Computed values

| Crystal | Symmetry | System | Theory | Remark | Result |
|---|---|---|---|---|---|
| monoclinic zirconia | - | complex formed by F at an interstitial site and Ge incorporated on the Zr sublattice, most favourable atomic arrangement for each defect charge | HSE06 | not checked against measurements | formation energy change ΔE_form at the VBM for defect charge -1 and a -1.5% hydrostatic change in cell volume -48 meV; formation energy change ΔE_form at the VBM for defect charge -1 and a +1.5% hydrostatic change in cell volume 52 meV; strain-induced shift in formation energy under -2% in-plane biaxial strain on (001), q = -1, EF = E_VBM -255 meV; strain-induced shift in formation energy under +2% in-plane biaxial strain on (001), q = -1, EF = E_VBM 222 meV; change in defect formation energy at -1% strain under uniaxial stress along [100], charge state -1, Fermi level at the VBM -99 meV; change in defect formation energy at +1% strain under uniaxial stress along [100], charge state -1, Fermi level at the VBM 105 meV |
| alpha-quartz silica | #154 | Pd incorporated on the Si sublattice, most favourable atomic arrangement for each defect charge | HSE06 | the supercell may bias an open shell's anisotropy; not checked against measurements | formation energy change ΔE_form at the VBM for defect charge +1 and a -1.5% hydrostatic change in cell volume -9 meV; formation energy change ΔE_form at the VBM for defect charge +1 and a +1.5% hydrostatic change in cell volume 17 meV; strain-induced shift in formation energy under -2% in-plane biaxial strain on (001), q = +1, EF = E_VBM -136 meV; strain-induced shift in formation energy under +2% in-plane biaxial strain on (001), q = +1, EF = E_VBM 170 meV; change in defect formation energy at -1% strain under uniaxial stress along [100] for charge state +1, most favorable orientation, Fermi level at the VBM -52 meV; change in defect formation energy at +1% strain under uniaxial stress along [100] for charge state +1, most favorable orientation, Fermi level at the VBM 8 meV |
| monoclinic HZO | #7 | zirconium–oxygen divacancy, ordered phase of the alloy, minimum-energy defect configuration at each q | HSE06 | not checked against measurements | formation energy change ΔE_form at the VBM for defect charge -4 and a -1.5% hydrostatic change in cell volume 167 meV; formation energy change ΔE_form at the VBM for defect charge -4 and a +1.5% hydrostatic change in cell volume -180 meV; strain-induced shift in formation energy under -2% in-plane biaxial strain on (001), q = -4, EF = E_VBM 46 meV; strain-induced shift in formation energy under +2% in-plane biaxial strain on (001), q = -4, EF = E_VBM -276 meV; change in defect formation energy at -1% strain under uniaxial stress along [100], charge state -4, Fermi level at the VBM -64 meV; change in defect formation energy at +1% strain under uniaxial stress along [100], charge state -4, Fermi level at the VBM 44 meV |
| Ta | Im-3m | Cu on Ta's site | PBEsol | this method missed its lab check | ΔE^f (hydrostatic, ΔV/V0 = -1.5%) -105 meV; ΔE^f (hydrostatic, ΔV/V0 = +1.5%) 98 meV; formation energy relative to the unstrained crystal at -2% biaxial strain in the (110) plane -168 meV; formation energy relative to the unstrained crystal at +2% biaxial strain in the (110) plane 92 meV; strain-induced shift in formation energy, uniaxial stress along [100], ε = -1% -22 meV; strain-induced shift in formation energy, uniaxial stress along [100], ε = +1% 14 meV |
| C-type scandium oxide | - | scandium–oxygen divacancy, most favourable atomic arrangement for each defect charge | HSE06 | not checked against measurements | formation energy change ΔE_form at the VBM for defect charge -3 and a -1.5% hydrostatic change in cell volume 149 meV; formation energy change ΔE_form at the VBM for defect charge -3 and a +1.5% hydrostatic change in cell volume -168 meV; change in defect formation energy at -2% biaxial strain in the (001) plane, most favorable orientation, charge state -3, Fermi level at the VBM -70 meV; change in defect formation energy at +2% biaxial strain in the (001) plane, most favorable orientation, charge state -3, Fermi level at the VBM -599 meV; change in defect formation energy at -1% strain under uniaxial stress along [110] for charge state -3, most favorable orientation, Fermi level at the VBM -43 meV; change in defect formation energy at +1% strain under uniaxial stress along [110] for charge state -3, most favorable orientation, Fermi level at the VBM -145 meV |
| wurtzite aluminum nitride | - | complex formed by O incorporated on the N sublattice and Ge incorporated on the Al sublattice, most favourable atomic arrangement for each defect charge | HSE06 | the pair may not be bound; not checked against measurements | formation energy change ΔE_form at the VBM for defect charge +2 and a -1.5% hydrostatic change in cell volume 21 meV; formation energy change ΔE_form at the VBM for defect charge +2 and a +1.5% hydrostatic change in cell volume -20 meV; strain-induced shift in formation energy under -2% in-plane biaxial strain on (001), q = +2, EF = E_VBM -326 meV; strain-induced shift in formation energy under +2% in-plane biaxial strain on (001), q = +2, EF = E_VBM 331 meV; change in defect formation energy at -1% strain under uniaxial stress along [100] for charge state +2, most favorable orientation, Fermi level at the VBM -67 meV; change in defect formation energy at +1% strain under uniaxial stress along [100] for charge state +2, most favorable orientation, Fermi level at the VBM 64 meV |
| corundum (alumina) | - | Co incorporated on the Al sublattice, most favourable atomic arrangement for each defect charge | HSE06 | the supercell may bias an open shell's anisotropy; not checked against measurements | formation energy change ΔE_form at the VBM for defect charge +1 and a -1.5% hydrostatic change in cell volume 0 meV; formation energy change ΔE_form at the VBM for defect charge +1 and a +1.5% hydrostatic change in cell volume 1 meV; strain-induced shift in formation energy under -2% in-plane biaxial strain on (001), q = +1, EF = E_VBM 58 meV; strain-induced shift in formation energy under +2% in-plane biaxial strain on (001), q = +1, EF = E_VBM 139 meV; change in defect formation energy at -1% strain under uniaxial stress along [100], charge state +1, Fermi level at the VBM 12 meV; change in defect formation energy at +1% strain under uniaxial stress along [100], charge state +1, Fermi level at the VBM 25 meV |
| beta-silicon nitride | #176 | complex formed by P incorporated on the Si sublattice and O incorporated on the N sublattice, most favourable atomic arrangement for each defect charge | HSE06 | not checked against measurements | formation energy change ΔE_form at the VBM for defect charge -2 and a -1.5% hydrostatic change in cell volume 116 meV; formation energy change ΔE_form at the VBM for defect charge -2 and a +1.5% hydrostatic change in cell volume -137 meV; strain-induced shift in formation energy under -2% in-plane biaxial strain on (001), q = -2, EF = E_VBM 83 meV; strain-induced shift in formation energy under +2% in-plane biaxial strain on (001), q = -2, EF = E_VBM -243 meV; change in defect formation energy at -1% strain under uniaxial stress along [100] for charge state -2, most favorable orientation, Fermi level at the VBM -7 meV; change in defect formation energy at +1% strain under uniaxial stress along [100] for charge state -2, most favorable orientation, Fermi level at the VBM -43 meV |
| monoclinic HfO2 | P21/c | Si on Hf's site next to interstitial Cu, in its lowest form at each charge | HSE06 | not checked against measurements | formation energy change ΔE_form at the VBM for defect charge +3 and a -1.5% hydrostatic change in cell volume 37 meV; formation energy change ΔE_form at the VBM for defect charge +3 and a +1.5% hydrostatic change in cell volume -85 meV; strain-induced shift in formation energy under -2% in-plane biaxial strain on (001), q = +3, EF = E_VBM -396 meV; strain-induced shift in formation energy under +2% in-plane biaxial strain on (001), q = +3, EF = E_VBM 91 meV; change in defect formation energy at -1% strain under uniaxial stress along [100], charge state +3, Fermi level at the VBM -73 meV; change in defect formation energy at +1% strain under uniaxial stress along [100], charge state +3, Fermi level at the VBM 66 meV |
| L12 scandium trialuminide | #221 | Ga incorporated on the Sc sublattice | PBEsol | not checked against measurements | ΔE^f (hydrostatic, ΔV/V0 = -1.5%) 20 meV; ΔE^f (hydrostatic, ΔV/V0 = +1.5%) -21 meV; formation energy relative to the unstrained crystal at -2% biaxial strain in the (001) plane 28 meV; formation energy relative to the unstrained crystal at +2% biaxial strain in the (001) plane -52 meV; strain-induced shift in formation energy, uniaxial stress along [100], ε = -1% 7 meV; strain-induced shift in formation energy, uniaxial stress along [100], ε = +1% -10 meV |
| 4H-silicon carbide | #186 | Cd incorporated on the Si sublattice, most favourable atomic arrangement for each defect charge | HSE06 | not checked against measurements | formation energy change ΔE_form at the VBM for defect charge -1 and a -1.5% hydrostatic change in cell volume 237 meV; formation energy change ΔE_form at the VBM for defect charge -1 and a +1.5% hydrostatic change in cell volume -232 meV; strain-induced shift in formation energy under -2% in-plane biaxial strain on (001), q = -1, EF = E_VBM 410 meV; strain-induced shift in formation energy under +2% in-plane biaxial strain on (001), q = -1, EF = E_VBM -610 meV; change in defect formation energy at -1% strain under uniaxial stress along [100] for charge state -1, most favorable orientation, Fermi level at the VBM 1 meV; change in defect formation energy at +1% strain under uniaxial stress along [100] for charge state -1, most favorable orientation, Fermi level at the VBM -176 meV |
| BN | F-43m | interstitial N, in its lowest form at each charge | HSE06 | not checked against measurements | formation energy change ΔE_form at the VBM for defect charge +1 and a -1.5% hydrostatic change in cell volume 396 meV; formation energy change ΔE_form at the VBM for defect charge +1 and a +1.5% hydrostatic change in cell volume -385 meV; change in defect formation energy at -2% biaxial strain in the (001) plane, most favorable orientation, charge state +1, Fermi level at the VBM 480 meV; change in defect formation energy at +2% biaxial strain in the (001) plane, most favorable orientation, charge state +1, Fermi level at the VBM -815 meV; change in defect formation energy at -1% strain under uniaxial stress along [110] for charge state +1, most favorable orientation, Fermi level at the VBM 147 meV; change in defect formation energy at +1% strain under uniaxial stress along [110] for charge state +1, most favorable orientation, Fermi level at the VBM -212 meV |
| zinc-blende gallium arsenide | - | complex formed by the As vacancy and N incorporated on the As sublattice, most favourable atomic arrangement for each defect charge | HSE06 | - | formation energy change ΔE_form at the VBM for defect charge +1 and a -1.5% hydrostatic change in cell volume -255 meV; formation energy change ΔE_form at the VBM for defect charge +1 and a +1.5% hydrostatic change in cell volume 232 meV; change in defect formation energy at -2% biaxial strain in the (001) plane, most favorable orientation, charge state +1, Fermi level at the VBM -512 meV; change in defect formation energy at +2% biaxial strain in the (001) plane, most favorable orientation, charge state +1, Fermi level at the VBM 315 meV; change in defect formation energy at -1% strain under uniaxial stress along [110] for charge state +1, most favorable orientation, Fermi level at the VBM -136 meV; change in defect formation energy at +1% strain under uniaxial stress along [110] for charge state +1, most favorable orientation, Fermi level at the VBM 56 meV |
| argutite (germanium dioxide) | - | complex formed by H at an interstitial site and As incorporated on the Ge sublattice, most favourable atomic arrangement for each defect charge | HSE06 | the pair may not be bound; not checked against measurements | formation energy change ΔE_form at the VBM for defect charge +2 and a -1.5% hydrostatic change in cell volume 74 meV; formation energy change ΔE_form at the VBM for defect charge +2 and a +1.5% hydrostatic change in cell volume -79 meV; strain-induced shift in formation energy under -2% in-plane biaxial strain on (001), q = +2, EF = E_VBM 145 meV; strain-induced shift in formation energy under +2% in-plane biaxial strain on (001), q = +2, EF = E_VBM -248 meV; change in defect formation energy at -1% strain under uniaxial stress along [100] for charge state +2, most favorable orientation, Fermi level at the VBM -27 meV; change in defect formation energy at +1% strain under uniaxial stress along [100] for charge state +2, most favorable orientation, Fermi level at the VBM -78 meV |
| rock-salt magnesium oxide | - | complex formed by F incorporated on the O sublattice and F incorporated on the O sublattice, most favourable atomic arrangement for each defect charge | HSE06 | the pair may not be bound; not checked against measurements | formation energy change ΔE_form at the VBM for defect charge +2 and a -1.5% hydrostatic change in cell volume 88 meV; formation energy change ΔE_form at the VBM for defect charge +2 and a +1.5% hydrostatic change in cell volume -88 meV; change in defect formation energy at -2% biaxial strain in the (001) plane, most favorable orientation, charge state +2, Fermi level at the VBM 238 meV; change in defect formation energy at +2% biaxial strain in the (001) plane, most favorable orientation, charge state +2, Fermi level at the VBM -130 meV; change in defect formation energy at -1% strain under uniaxial stress along [110] for charge state +2, most favorable orientation, Fermi level at the VBM 99 meV; change in defect formation energy at +1% strain under uniaxial stress along [110] for charge state +2, most favorable orientation, Fermi level at the VBM 45 meV |
| Si2N2O | Cmc21 | Ge on Si's site, in its lowest form at each charge | HSE06 | not checked against measurements | formation energy change ΔE_form of the defect in charge state 0 for a -1.5% hydrostatic change in cell volume 55 meV; formation energy change ΔE_form of the defect in charge state 0 for a +1.5% hydrostatic change in cell volume -62 meV; formation enthalpy change of the defect in charge state 0 with -2% equibiaxial strain in the (001) plane 101 meV; formation enthalpy change of the defect in charge state 0 with +2% equibiaxial strain in the (001) plane -163 meV; formation energy change ΔE_form of the defect in charge state 0 (uniaxial stress ∥ [100], -1% strain) 26 meV; formation energy change ΔE_form of the defect in charge state 0 (uniaxial stress ∥ [100], +1% strain) -30 meV |
| wurtzite gallium nitride | - | Mo at an interstitial site, most favourable atomic arrangement for each defect charge | HSE06 | not checked against measurements | formation energy change ΔE_form at the VBM for defect charge +1 and a -1.5% hydrostatic change in cell volume 326 meV; formation energy change ΔE_form at the VBM for defect charge +1 and a +1.5% hydrostatic change in cell volume -316 meV; strain-induced shift in formation energy under -2% in-plane biaxial strain on (001), q = +1, EF = E_VBM 820 meV; strain-induced shift in formation energy under +2% in-plane biaxial strain on (001), q = +1, EF = E_VBM -734 meV; change in defect formation energy at -1% strain under uniaxial stress along [100] for charge state +1, most favorable orientation, Fermi level at the VBM 181 meV; change in defect formation energy at +1% strain under uniaxial stress along [100] for charge state +1, most favorable orientation, Fermi level at the VBM -113 meV |
| zinc-blende InP | F-43m | Si on P's site, in its lowest form at each charge | HSE06 | - | formation energy change ΔE_form at the VBM for defect charge -1 and a -1.5% hydrostatic change in cell volume 30 meV; formation energy change ΔE_form at the VBM for defect charge -1 and a +1.5% hydrostatic change in cell volume -31 meV; change in defect formation energy at -2% biaxial strain in the (001) plane, most favorable orientation, charge state -1, Fermi level at the VBM -37 meV; change in defect formation energy at +2% biaxial strain in the (001) plane, most favorable orientation, charge state -1, Fermi level at the VBM -166 meV; change in defect formation energy at -1% strain under uniaxial stress along [110] for charge state -1, most favorable orientation, Fermi level at the VBM -42 meV; change in defect formation energy at +1% strain under uniaxial stress along [110] for charge state -1, most favorable orientation, Fermi level at the VBM -42 meV |
| diamond cubic Si | Fd-3m | As on Si's site next to a vacancy of Si, in its lowest form at each charge | HSE06 | - | formation energy change ΔE_form of the defect in charge state 0 for a -1.5% hydrostatic change in cell volume -153 meV; formation energy change ΔE_form of the defect in charge state 0 for a +1.5% hydrostatic change in cell volume 126 meV; ΔEf at -2% biaxial strain in the (001) plane, lowest-energy defect orientation, q = 0 -556 meV; ΔEf at +2% biaxial strain in the (001) plane, lowest-energy defect orientation, q = 0 57 meV; formation enthalpy change of the defect in charge state 0 with uniaxial loading along [110] to -1% strain, preferred orientation -227 meV; formation enthalpy change of the defect in charge state 0 with uniaxial loading along [110] to +1% strain, preferred orientation -10 meV |
| InGaZnO4 | P2/m | Li on Zn's site next to Zn on Ga's site, with its cations ordered, in its lowest form at each charge | HSE06 | the supercell may bias an open shell's anisotropy; not checked against measurements | formation energy change ΔE_form at the VBM for defect charge +1 and a -1.5% hydrostatic change in cell volume 92 meV; formation energy change ΔE_form at the VBM for defect charge +1 and a +1.5% hydrostatic change in cell volume -106 meV; strain-induced shift in formation energy under -2% in-plane biaxial strain on (001), q = +1, EF = E_VBM -16 meV; change in defect formation energy at -1% strain under uniaxial stress along [100], charge state +1, Fermi level at the VBM -5 meV; change in defect formation energy at +1% strain under uniaxial stress along [100], charge state +1, Fermi level at the VBM 4 meV |
| Pt | Fm-3m | Mn on Pt's site | PBEsol | this method missed its lab check | ΔE^f (hydrostatic, ΔV/V0 = -1.5%) -55 meV; ΔE^f (hydrostatic, ΔV/V0 = +1.5%) 47 meV; formation energy relative to the unstrained crystal at -2% biaxial strain in the (111) plane -43 meV; formation energy relative to the unstrained crystal at +2% biaxial strain in the (111) plane 68 meV; strain-induced shift in formation energy, uniaxial stress along [100], ε = -1% -6 meV; strain-induced shift in formation energy, uniaxial stress along [100], ε = +1% 6 meV |
| 3C-gallium phosphide | - | O incorporated on the P sublattice, most favourable atomic arrangement for each defect charge | HSE06 | not checked against measurements | formation energy change ΔE_form at the VBM for defect charge +1 and a -1.5% hydrostatic change in cell volume -85 meV; formation energy change ΔE_form at the VBM for defect charge +1 and a +1.5% hydrostatic change in cell volume 78 meV; change in defect formation energy at -2% biaxial strain in the (001) plane, most favorable orientation, charge state +1, Fermi level at the VBM -70 meV; change in defect formation energy at +2% biaxial strain in the (001) plane, most favorable orientation, charge state +1, Fermi level at the VBM 236 meV; change in defect formation energy at -1% strain under uniaxial stress along [110] for charge state +1, most favorable orientation, Fermi level at the VBM -5 meV; change in defect formation energy at +1% strain under uniaxial stress along [110] for charge state +1, most favorable orientation, Fermi level at the VBM 25 meV |
| β-Ga2O3 | C2/m | F on O's site, in its lowest form at each charge | HSE06 | not checked against measurements | formation energy change ΔE_form at the VBM for defect charge +1 and a -1.5% hydrostatic change in cell volume 26 meV; formation energy change ΔE_form at the VBM for defect charge +1 and a +1.5% hydrostatic change in cell volume -28 meV; strain-induced shift in formation energy under -2% in-plane biaxial strain on (001), q = +1, EF = E_VBM 28 meV; strain-induced shift in formation energy under +2% in-plane biaxial strain on (001), q = +1, EF = E_VBM 59 meV; change in defect formation energy at -1% strain under uniaxial stress along [100], charge state +1, Fermi level at the VBM -17 meV; change in defect formation energy at +1% strain under uniaxial stress along [100], charge state +1, Fermi level at the VBM 18 meV |
| zinc-blende ZnS | #216 | Ge incorporated on the Zn sublattice, most favourable atomic arrangement for each defect charge | HSE06 | not checked against measurements | formation energy change ΔE_form of the defect in charge state 0 for a -1.5% hydrostatic change in cell volume 102 meV; formation energy change ΔE_form of the defect in charge state 0 for a +1.5% hydrostatic change in cell volume -99 meV; formation enthalpy change of the defect in charge state 0 with -2% equibiaxial strain in the (001) plane 101 meV; formation enthalpy change of the defect in charge state 0 with +2% equibiaxial strain in the (001) plane -119 meV; formation energy change ΔE_form of the defect in charge state 0 (uniaxial stress ∥ [110], -1% strain) 22 meV; formation energy change ΔE_form of the defect in charge state 0 (uniaxial stress ∥ [110], +1% strain) -36 meV |
| cubic cadmium telluride | - | complex formed by H at an interstitial site and H at an interstitial site, most favourable atomic arrangement for each defect charge | HSE06 | not checked against measurements | formation energy change ΔE_form of the defect in charge state 0 for a -1.5% hydrostatic change in cell volume 21 meV; formation energy change ΔE_form of the defect in charge state 0 for a +1.5% hydrostatic change in cell volume -20 meV; ΔEf at -2% biaxial strain in the (001) plane, lowest-energy defect orientation, q = 0 20 meV; ΔEf at +2% biaxial strain in the (001) plane, lowest-energy defect orientation, q = 0 -24 meV; formation enthalpy change of the defect in charge state 0 with uniaxial loading along [110] to -1% strain, preferred orientation 4 meV; formation enthalpy change of the defect in charge state 0 with uniaxial loading along [110] to +1% strain, preferred orientation -7 meV |
| cubic titanium carbide | - | Zr incorporated on the Ti sublattice | PBEsol | not checked against measurements | ΔE^f (hydrostatic, ΔV/V0 = -1.5%) 157 meV; ΔE^f (hydrostatic, ΔV/V0 = +1.5%) -151 meV; formation energy relative to the unstrained crystal at -2% biaxial strain in the (001) plane 351 meV; formation energy relative to the unstrained crystal at +2% biaxial strain in the (001) plane -289 meV; strain-induced shift in formation energy, uniaxial stress along [100], ε = -1% 69 meV; strain-induced shift in formation energy, uniaxial stress along [100], ε = +1% -62 meV |
| bixbyite In2O3 | Ia-3 | Mg on In's site next to a vacancy of O, in its lowest form at each charge | HSE06 | the supercell may bias an open shell's anisotropy; not checked against measurements | formation energy change ΔE_form at the VBM for defect charge +2 and a -1.5% hydrostatic change in cell volume -27 meV; formation energy change ΔE_form at the VBM for defect charge +2 and a +1.5% hydrostatic change in cell volume 10 meV; change in defect formation energy at -2% biaxial strain in the (001) plane, most favorable orientation, charge state +2, Fermi level at the VBM -122 meV; change in defect formation energy at +2% biaxial strain in the (001) plane, most favorable orientation, charge state +2, Fermi level at the VBM -14 meV; change in defect formation energy at -1% strain under uniaxial stress along [110] for charge state +2, most favorable orientation, Fermi level at the VBM -50 meV; change in defect formation energy at +1% strain under uniaxial stress along [110] for charge state +2, most favorable orientation, Fermi level at the VBM -31 meV |
| hexagonal lanthanum oxide | #164 | Co incorporated on the La sublattice, most favourable atomic arrangement for each defect charge | HSE06 | the supercell may bias an open shell's anisotropy; not checked against measurements | formation energy change ΔE_form at the VBM for defect charge -1 and a -1.5% hydrostatic change in cell volume -23 meV; formation energy change ΔE_form at the VBM for defect charge -1 and a +1.5% hydrostatic change in cell volume 1 meV; strain-induced shift in formation energy under -2% in-plane biaxial strain on (001), q = -1, EF = E_VBM -314 meV; strain-induced shift in formation energy under +2% in-plane biaxial strain on (001), q = -1, EF = E_VBM 77 meV; change in defect formation energy at -1% strain under uniaxial stress along [100] for charge state -1, most favorable orientation, Fermi level at the VBM -59 meV; change in defect formation energy at +1% strain under uniaxial stress along [100] for charge state -1, most favorable orientation, Fermi level at the VBM -6 meV |
| cubic carbon | #227 | Al on a lattice site, most favourable atomic arrangement for each defect charge | HSE06 | - | formation energy change ΔE_form of the defect in charge state 0 for a -1.5% hydrostatic change in cell volume 447 meV; formation energy change ΔE_form of the defect in charge state 0 for a +1.5% hydrostatic change in cell volume -438 meV; ΔEf at -2% biaxial strain in the (001) plane, lowest-energy defect orientation, q = 0 973 meV; ΔEf at +2% biaxial strain in the (001) plane, lowest-energy defect orientation, q = 0 -1081 meV; formation enthalpy change of the defect in charge state 0 with uniaxial loading along [110] to -1% strain, preferred orientation 211 meV; formation enthalpy change of the defect in charge state 0 with uniaxial loading along [110] to +1% strain, preferred orientation -286 meV |
| rhombohedral perovskite lanthanum aluminate | - | complex formed by H at an interstitial site and the La vacancy, most favourable atomic arrangement for each defect charge | HSE06 | rough, as the host's stress is far from linear; not checked against measurements | formation energy change ΔE_form at the VBM for defect charge -2 and a -1.5% hydrostatic change in cell volume 9 meV; formation energy change ΔE_form at the VBM for defect charge -2 and a +1.5% hydrostatic change in cell volume -14 meV; strain-induced shift in formation energy under +2% in-plane biaxial strain on (001), q = -2, EF = E_VBM -137 meV; change in defect formation energy at -1% strain under uniaxial stress along [100] for charge state -2, most favorable orientation, Fermi level at the VBM -166 meV |
| CuAu-I ordered GaInAs₂ | - | interstitial As, ordered phase of the alloy, minimum-energy defect configuration at each q | HSE06 | not checked against measurements | formation energy change ΔE_form at the VBM for defect charge +1 and a -1.5% hydrostatic change in cell volume 191 meV; formation energy change ΔE_form at the VBM for defect charge +1 and a +1.5% hydrostatic change in cell volume -185 meV; strain-induced shift in formation energy under -2% in-plane biaxial strain on (001), q = +1, EF = E_VBM 509 meV; strain-induced shift in formation energy under +2% in-plane biaxial strain on (001), q = +1, EF = E_VBM -452 meV; strain-induced shift in formation energy for the lowest-energy defect orientation, uniaxial stress along tetragonal [100], -1% strain, q = +1, EF = E_VBM 144 meV; strain-induced shift in formation energy for the lowest-energy defect orientation, uniaxial stress along tetragonal [100], +1% strain, q = +1, EF = E_VBM -103 meV |